Computed values

La2ScPt3Si4 [#115], neutral La vacancy (V_La), 30-atom host supercell by HSE06 → density of states within about 0.4 eV of the Fermi level 0.382 states/eV per atom